ordered Sn<sub>0.2</sub>Si<sub>0.8</sub>C in I-4, no. 82 by DFT (r2SCAN) → lattice constant a 7.083 Å, lattice constant c 4.496 Å
ThCoSn in P-62m by DFT (r2SCAN) → lattice constant a 7.340 Å, lattice constant c 4.051 Å
CoNiGeSi in P21/m by DFT-PBEsol → lattice constant a 5.192 Å, lattice constant b 3.240 Å, lattice constant c 5.851 Å, density 7.367 g/cm³, mean distance to the nearest neighbour 2.280 Å, β of the conventional cell 90.41 °
ordered In<sub>0.5</sub>Ga<sub>0.5</sub>As<sub>0.5</sub>Sb<sub>0.5</sub> in Pmm2, no. 25 by DFT-PBE → lattice constant a 4.377 Å, lattice constant b 4.403 Å, lattice constant c 12.39 Å, density 5.302 g/cm³, mean distance to the nearest neighbour 2.657 Å, shortest distance between two atoms 2.562 Å
beta-Sn<sub>3</sub>N<sub>4</sub> in P6<sub>3</sub>/m, no. 176, C on the N site (site 1 of 2), x_C = 12.5% by DFT-PBEsol → lattice constant a 8.986 Å, lattice constant c 3.395 Å, mean distance from the doped site to its 3 nearest neighbours 2.106 Å, change in volume per atom 2.330 %
Mn<sub>2</sub>Pt<sub>3</sub>Ni<sub>3</sub> in P4mm, no. 99 by DFT-PBEsol → lattice constant a 3.755 Å, lattice constant c 7.236 Å
CsKS in F-43m, no. 216 by DFT-PBEsol → lattice constant a 7.713 Å, density 2.954 g/cm³, mean distance to the nearest neighbour 3.340 Å, shortest distance between two atoms 3.340 Å
ordered W<sub>0.25</sub>Mo<sub>0.75</sub>C in P6<sub>3</sub>/mmc, no. 194, Cl on the C site (next to 6 Mo), 1 out of 16 by DFT (r2SCAN) → lattice constant a 5.888 Å, lattice constant c 5.745 Å, mean distance from the doped site to its 6 nearest neighbours 2.398 Å, change in volume per atom 2.635 %
Au, (110)-oriented film, approximately 9 Å thick by DFT-PBEsol → lattice constant a 2.902 Å, lattice constant b 4.104 Å
CdMg4S5 in Cm by DFT (r2SCAN) → lattice constant a 6.997 Å, lattice constant b 4.040 Å, lattice constant c 16.54 Å
tetragonal SrSnO<sub>3</sub> by DFT-PBE → lattice constant a 5.734 Å, lattice constant c 8.336 Å, density 6.163 g/cm³, mean distance to the nearest neighbour 2.186 Å, mean distance from Sr to its 8 nearest neighbours 2.737 Å; vs experiment: SrSnO3 (orthorhombic, Pnma): density 6.56 g/cm³ (powder, X-ray density)
PtCdAl<sub>2</sub> in P-3m1, no. 164 by DFT-PBEsol → lattice constant a 4.102 Å, lattice constant c 5.401 Å, density 7.626 g/cm³, mean distance to the nearest neighbour 2.566 Å, shortest distance between two atoms 2.521 Å
ZrTiPt2Si2 in Pmn21 by DFT-PBE → lattice constant a 3.873 Å, lattice constant b 6.521 Å, lattice constant c 7.505 Å, density 10.26 g/cm³, mean distance to the nearest neighbour 2.533 Å, shortest distance between two atoms 2.438 Å
Zn<sub>3</sub>S<sub>2</sub>Se in P3m1, no. 156 by DFT-PBEsol → lattice constant a 3.854 Å, lattice constant c 9.450 Å, density 4.634 g/cm³, mean distance to the nearest neighbour 2.337 Å, shortest distance between two atoms 2.314 Å
HfZrCO in R3m, no. 160 by DFT-PBEsol → lattice constant a 3.241 Å, lattice constant c 16.03 Å, density 10.17 g/cm³, mean distance to the nearest neighbour 2.260 Å, shortest distance between two atoms 2.220 Å
InGaP2 in P3m1 by DFT-PBE → lattice constant a 4.040 Å, lattice constant c 6.675 Å, density 4.337 g/cm³, mean distance to the nearest neighbour 2.437 Å, shortest distance between two atoms 2.387 Å
InCuGa<sub>2</sub>O<sub>4</sub> in P-6m2, no. 187 by DFT-PBEsol → lattice constant a 2.981 Å, lattice constant c 12.23 Å
Hg<sub>2</sub>ZnTe<sub>3</sub> in Cm, no. 8 by DFT (LDA) → lattice constant a 7.706 Å, lattice constant b 13.35 Å, lattice constant c 4.423 Å
In3GaN4 in R3m by DFT-PBEsol → lattice constant a 3.439 Å, lattice constant c 33.87 Å, density 6.751 g/cm³, mean distance to the nearest neighbour 2.073 Å, shortest distance between two atoms 1.927 Å
NbWSe<sub>4</sub> in P-6m2, no. 187 by rVV10 → lattice constant a 3.427 Å, lattice constant c 13.07 Å
GaSb, Ge on the Sb site, x_Ge = 25% by DFT-PBEsol → lattice constant a 5.999 Å, mean distance from the doped site to its 4 nearest neighbours 2.463 Å, change in volume per atom -5.402 %
C40 NbSi2 in P6222 by DFT-PBEsol → lattice constant a 4.772 Å, lattice constant c 6.571 Å, density 5.731 g/cm³, mean distance to the nearest neighbour 2.572 Å, shortest distance between two atoms 2.557 Å; vs experiment: a = 4.791, c = 6.588 Å (CrSi2 type), density 5.7 g/cm³ (X-ray)
ZrSiSe in P4/nmm, no. 129 by DFT-PBEsol → lattice constant a 3.593 Å, lattice constant c 8.345 Å; vs experiment: a = 3.623 Å (tetragonal)
CdMnTe<sub>2</sub> in P-3m1, no. 164 by DFT-PBEsol → lattice constant a 4.124 Å, lattice constant c 6.784 Å, density 7.024 g/cm³, mean distance to the nearest neighbour 2.884 Å, shortest distance between two atoms 2.843 Å
Si<sub>2</sub>C<sub>3</sub> in I-4m2, no. 119, B on the C site (site 4 of 4), x_B = 16.7% by DFT-PBE → lattice constant a 2.966 Å, lattice constant c 22.48 Å, mean distance from the doped site to its 4 nearest neighbours 2.010 Å, change in volume per atom 3.571 %
TaTeF<sub>2</sub> in P4/mmm, no. 123, As on the Te site, 1 out of 8 by DFT-PBEsol → lattice constant a 4.048 Å, lattice constant c 5.294 Å, mean distance from the doped site to its 2 nearest neighbours 2.462 Å, change in volume per atom -0.985 %
LiAuO in I4/mmm, no. 139, Pb on the Li site, x_Pb = 8.33% by DFT-PBE → lattice constant a 9.196 Å, lattice constant c 4.139 Å, mean distance from the doped site to its 4 nearest neighbours 2.638 Å, change in volume per atom 5.252 %
SrMgSeTe in R3m, no. 160 by DFT-PBE → lattice constant a 4.334 Å, lattice constant c 21.28 Å
ordered Sn<sub>0.25</sub>Si<sub>0.75</sub>O<sub>2</sub> in C2, no. 5, Ge on the Si site (site 2 of 2), 1 out of 6 by DFT-PBEsol → lattice constant a 7.173 Å, lattice constant b 7.136 Å, lattice constant c 7.229 Å, mean distance from the doped site to its 4 nearest neighbours 1.737 Å, change in volume per atom -1.300 %
ordered Mg<sub>0.25</sub>Cd<sub>0.5</sub>Zn<sub>0.25</sub>O in P3m1, no. 156 by DFT-PBEsol → lattice constant a 3.396 Å, lattice constant c 11.21 Å
HfZr<sub>2</sub>S<sub>2</sub>Se<sub>4</sub> in P3m1, no. 156, As on the Se site (site 3 of 4), 1 out of 16 by PBE+D3(BJ) → lattice constant a 3.692 Å, lattice constant c 17.61 Å, mean distance from the doped site to its 3 nearest neighbours 2.675 Å, change in volume per atom -1.553 %
Ge<sub>2</sub>Al<sub>2</sub>S<sub>5</sub> in P-3m1, no. 164 by rev-vdW-DF2 → lattice constant a 3.619 Å, lattice constant c 15.09 Å, density 3.489 g/cm³, mean distance to the nearest neighbour 2.516 Å, mean spacing of the layers 15.09 Å